SrPbTi2O6 in P4/mmm, at 12 GPa by DFT-PBEsol -> theoretical smallest direct gap 2.105 eV
HfTiO₄ in C2 by DFT (LDA) -> theoretical smallest direct gap 2.730 eV